Calculated properties

LDA run on trigonal Rb3Au3Zn4 in P-3m1, (01-13) slab finished: specific surface energy = 0.52 J m⁻²
r2SCAN run on CrB-type ScGa (remark: the magnetic order is undecided) finished: max. atomic moment = 0.10 μ_B, magnetization = 0.06 T, abs((N_↑ − N_↓)/(N_↑ + N_↓)) at E_F = 24 %, energy by which FM order is favored over the best competing order = 2 meV per magnetic atom
r2SCAN run on ZnWN2 in P63/mmc, (0001) surface (remark: may be polar) finished: specific surface energy = 1.86 J m⁻²
r2SCAN run on SrInSn4 in Immm finished: net magnetization = 0.00 Bohr magnetons per atom
PBEsol run on hexagonal WC in P-6m2, (11-20) surface finished: specific surface energy = 4.17 J m⁻² [expt.: WC (P-6m2): mean surface energy 2.8 J/m²]
HSE06 run on tetragonal Ru2ZnAs2 in P-4c2 finished: calculated band-gap energy = 0.90 eV
PBEsol run on rhombohedral Ta9C5 in R-3m, (01-11) slab finished: specific surface energy = 2.79 J m⁻²
r2SCAN run on cubic LiZr3TaN6 in Ia-3, (110) slab finished: specific surface energy = 1.00 J m⁻²
r2SCAN+rVV10 run on BiAsSe3 in Pnma, (201) surface (remark: may be polar) finished: specific surface energy = 0.33 J m⁻²
a calculation of effective masses (r2SCAN on HSE06's structure, without spin-orbit coupling) run on tetragonal LiGaO2 in I-42d finished: energy separation between the CBM and the opposite-spin conduction band edge = 0.00 eV, energy separation to the next conduction band at the CBM = 3.10 eV, closest approach in energy of the top valence band to the next lower band around the VBM = 0.00 eV, hole effective mass in the lightest direction = 2.05 mₑ, hole effective mass in the heaviest direction = 2.47 mₑ, splitting between the spin-up and spin-down valence band maxima = 0.00 eV
Boltzmann equation in r2SCAN run on orthorhombic BeSnP2 in Pna21 finished: ratio of coherence conductivity κ_c to total lattice thermal conductivity κ_L at 300 K (BTE with the r2SCAN functional) = 0.27 %, highest-to-lowest directional ratio of lattice thermal conductivity κ_l at 300 K obtained by solving the BTE with r2SCAN force constants = 1.05, minimum over directions of the lattice thermal conductivity κ_l at 300 K from r2SCAN Boltzmann transport = 31.22 W/m·K, mean ratio of phonon line width to phonon frequency at 300 K (DFT-BTE, r2SCAN) = 0.28 %, average lattice thermal conductivity at 300 K from the Boltzmann transport equation with r2SCAN = 31.81 W/m·K, average lattice thermal conductivity at 300 K for a grain size of 20 nm (r2SCAN) = 3.32 W/m·K
BEEF-vdW against the same mixture relaxed again run on rhombohedral Si13C12N in R3, compare: mixture finished: BEEF-vdW energy relative to the mixture of competing phases = 45 meV/atom
Meep, on r2SCAN run on Re3H in Immm finished: extinction ratio of the wire grid at 248 nm = 37.0 dB, wire-grid transmittance T at λ = 248 nm = 48 %
r2SCAN run on rhombohedral Ti3Mn4Co5Ge4 in R3m finished: formation energy from the elements = -0.32 eV/atom
r2SCAN run on cubic ScTiFeCo in F-43m finished: mass per unit volume = 6.14 g/cm^3, energy above the lowest-energy combination of other phases = 115 meV/atom, cohesive energy of the solid = 4.69 eV/atom, Fermi-level density of states = 0.27 per eV per atom
r2SCAN run on CaB2C2 in I4/mcm, (101) surface finished: specific surface energy = 1.49 J m⁻²